{"formula": "cubic BN", "case": "vacancy on the N sublattice paired with a substitutional Be impurity at the B site, charge -1, spin 1/2, about Cs symmetry, nucleus: B with 4 N at 1.54 to 1.57 Å, 2.48 Å from the atom with the most spin, mean of 2 alike", "xc": "PBEsol on HSE06 geometries", "a_iso(¹¹B) [MHz]": 16.6, "dipolar hyperfine coupling T of ¹¹B (A∥ = a_iso + 2T) [MHz]": 1.61, "nuclear quadrupole coupling constant of ¹¹B [MHz]": -0.23, "Voronoi spin population of the atom [electrons]": 0.018}